Simulation summary

1. bare Si(100), with buckled dimers (p(2×2)), band of the Hf-Cl stretch of Cl bonded to Hf (the higher in wavenumber of 2 such; one mode per cell) at the reacting site after the step HfCl4 → HfCl3* + Cl*, 1.2 nm² cell: PBEsol (remark: the product may have lower forms) average length of the stretching bonds 2.293 Å